monoclinic (P21/c) Hf0.5Zr0.5O2 with Sn on 6.25% of the cation sites and uncompensated vacancies on 1.56% of the O sites, stress-free, one quasi-random Hf15Zr15Sn2O63 cell | r2SCAN meta-GGA (remark: not checked against measurements) | energy relative to the polar orthorhombic Pca2_1 phase: -40.2 meV per formula unit
antipolar orthorhombic (Pbca) ZrO2 with Cr on 12.5% of the cation sites and compensating vacancies on 3.12% of the O sites, stress-free, one quasi-random Zr28Cr4O62 cell | r2SCAN+rVV10 (remark: not checked against measurements) | energy relative to the polar orthorhombic Pca2_1 phase: -5.3 meV per formula unit